First-principles data

Zn₅Rh₆Mg (space group Immm, no. 71) | DFT (r2SCAN) | interband ε2 (0.5 eV) 39 | interband ε2 (0.75 eV) 21 | interband ε2 (1 eV) 15 | interband ε2 (1.25 eV) 10 | interband ε2 (1.5 eV) 8.1 | interband ε2 (2 eV) 9.6
Be₅Sc (space group P6/mmm, no. 191) | DFT (r2SCAN) | interband ε2 (3 eV) 12 | interband ε2 (5 eV) 7.9
Au₆MgCa (space group Pmm2, no. 25) | DFT (r2SCAN) | interband ε2 (3 eV) 5.2 | interband ε2 (5 eV) 4.9
V11Ir (space group Immm) | DFT (r2SCAN) | interband ε2 (3 eV) 23 | interband ε2 (5 eV) 8.5
Al₂ZnPt₉ (space group P4/mmm, no. 123) | DFT (r2SCAN) | interband ε2 (3 eV) 14 | interband ε2 (5 eV) 6.0
InY₂N (space group P6₃/mmc, no. 194) | DFT (r2SCAN) | interband ε2 (3 eV) 6.0 | interband ε2 (5 eV) 6.0
YLa₂SrSe₄ (space group P2/m, no. 10) | r2SCAN+rVV10 | interband ε2 (0.5 eV) 26 | interband ε2 (0.75 eV) 5.9 | interband ε2 (1 eV) 2.3 | interband ε2 (1.25 eV) 1.7 | interband ε2 (1.5 eV) 1.8 | interband ε2 (2 eV) 2.8
GaNiScN (space group P4/nmm, no. 129) | DFT (r2SCAN) | interband ε2 (0.5 eV) 22 | interband ε2 (0.75 eV) 14 | interband ε2 (1 eV) 10 | interband ε2 (1.25 eV) 11 | interband ε2 (1.5 eV) 9.9 | interband ε2 (2 eV) 16
GaCs₃Te₄ (space group Imm2, no. 44) | r2SCAN+rVV10 | interband ε2 (0.5 eV) 4.9 | interband ε2 (0.75 eV) 1.4 | interband ε2 (1 eV) 0.80 | interband ε2 (1.25 eV) 0.32 | interband ε2 (1.5 eV) 1.4 | interband ε2 (2 eV) 0.71
Sn₂In₆CuCa₂ (space group P4/mmm, no. 123) | DFT (r2SCAN) | interband ε2 (3 eV) 7.4 | interband ε2 (5 eV) 4.1
AlPtTa (space group I4mm, no. 107) | DFT (r2SCAN) | interband ε2 (0.5 eV) 1.2 | interband ε2 (0.75 eV) 22 | interband ε2 (1 eV) 33 | interband ε2 (1.25 eV) 38 | interband ε2 (1.5 eV) 30 | interband ε2 (2 eV) 25
AuCuSr₃ (space group C2/m, no. 12) | DFT (r2SCAN) | interband ε2 (3 eV) 2.6 | interband ε2 (5 eV) 3.0
Ta2VW5 (space group I4/mmm) | DFT (r2SCAN) | interband ε2 (0.5 eV) 47 | interband ε2 (0.75 eV) 30 | interband ε2 (1 eV) 26 | interband ε2 (1.25 eV) 27 | interband ε2 (1.5 eV) 27 | interband ε2 (2 eV) 22
YRhBi2 (space group I4/mmm) | r2SCAN+rVV10 | interband ε2 (0.5 eV) 86 | interband ε2 (0.75 eV) 56 | interband ε2 (1 eV) 40 | interband ε2 (1.25 eV) 25 | interband ε2 (1.5 eV) 19 | interband ε2 (2 eV) 14
Rh₃Pr₂Ge (space group R-3m, no. 166) | DFT (r2SCAN) | interband ε2 (0.5 eV) 34 | interband ε2 (0.75 eV) 47 | interband ε2 (1 eV) 34 | interband ε2 (1.25 eV) 35 | interband ε2 (1.5 eV) 32 | interband ε2 (2 eV) 24
SnAu₃Ag₄ (space group Immm, no. 71) | DFT (r2SCAN) | interband ε2 (3 eV) 6.4 | interband ε2 (5 eV) 4.2
ZnIn3 (space group R-3m) | DFT (r2SCAN) | interband ε2 (3 eV) 6.7 | interband ε2 (5 eV) 1.1
NiYNaH₆ (space group F-43m, no. 216) | DFT (r2SCAN) | interband ε2 (0.5 eV) 3.2 | interband ε2 (0.75 eV) 5.1 | interband ε2 (1 eV) 4.8 | interband ε2 (1.25 eV) 8.3 | interband ε2 (1.5 eV) 17 | interband ε2 (2 eV) 3.8
Ti2VC3 (space group Immm) | DFT (r2SCAN) | interband ε2 (0.5 eV) 15 | interband ε2 (0.75 eV) 21 | interband ε2 (1 eV) 14 | interband ε2 (1.25 eV) 11 | interband ε2 (1.5 eV) 12 | interband ε2 (2 eV) 18
Zn₃KCs₄F₁₂ (space group Im-3m, no. 229) | DFT (r2SCAN) | interband ε2 (3 eV) 1.1 | interband ε2 (5 eV) 0.01
Sn₈RhY₄ (space group Pmm2, no. 25) | DFT (r2SCAN) | interband ε2 (3 eV) 15 | interband ε2 (5 eV) 7.9
Hf2ZrInC (space group P4/mmm) | DFT (r2SCAN) | interband ε2 (0.5 eV) 9.9 | interband ε2 (0.75 eV) 19 | interband ε2 (1 eV) 19 | interband ε2 (1.25 eV) 16 | interband ε2 (1.5 eV) 14 | interband ε2 (2 eV) 13
Sn₆Ni₄Y (space group I-42m, no. 121) | DFT (r2SCAN) | interband ε2 (0.5 eV) 117 | interband ε2 (0.75 eV) 51 | interband ε2 (1 eV) 25 | interband ε2 (1.25 eV) 20 | interband ε2 (1.5 eV) 15 | interband ε2 (2 eV) 23
Au₄Cu₃Ti (space group Pmma, no. 51) | DFT (r2SCAN) | interband ε2 (0.5 eV) 80 | interband ε2 (0.75 eV) 62 | interband ε2 (1 eV) 43 | interband ε2 (1.25 eV) 35 | interband ε2 (1.5 eV) 26 | interband ε2 (2 eV) 25
Al₂Zn₂MgSr (space group P-3m1, no. 164) | DFT (r2SCAN) | interband ε2 (3 eV) 12 | interband ε2 (5 eV) 4.6
GaAgLa₂ (space group P4/mmm, no. 123) | DFT (r2SCAN) | interband ε2 (0.5 eV) 37 | interband ε2 (0.75 eV) 42 | interband ε2 (1 eV) 40 | interband ε2 (1.25 eV) 43 | interband ε2 (1.5 eV) 27 | interband ε2 (2 eV) 20
SnAu₂Ag₅ (space group Pbam, no. 55) | DFT (r2SCAN) | interband ε2 (0.5 eV) 129 | interband ε2 (0.75 eV) 63 | interband ε2 (1 eV) 35 | interband ε2 (1.25 eV) 23 | interband ε2 (1.5 eV) 17 | interband ε2 (2 eV) 12
La3Sb2S (space group Immm) | r2SCAN+rVV10 | interband ε2 (3 eV) 9.7 | interband ε2 (5 eV) 7.3
ErAl (space group Pbcm) | DFT (r2SCAN) | interband ε2 (3 eV) 12 | interband ε2 (5 eV) 7.9
Zr2PS2 (space group R-3m) | r2SCAN+rVV10 | interband ε2 (3 eV) 7.8 | interband ε2 (5 eV) 11
Rh₂HfLa (space group Cmcm, no. 63) | DFT (r2SCAN) | interband ε2 (0.5 eV) 59 | interband ε2 (0.75 eV) 44 | interband ε2 (1 eV) 35 | interband ε2 (1.25 eV) 26 | interband ε2 (1.5 eV) 23 | interband ε2 (2 eV) 17
Pd₃Ca₂P₃ (space group Immm, no. 71) | DFT (r2SCAN) | interband ε2 (0.5 eV) 37 | interband ε2 (0.75 eV) 26 | interband ε2 (1 eV) 24 | interband ε2 (1.25 eV) 16 | interband ε2 (1.5 eV) 14 | interband ε2 (2 eV) 11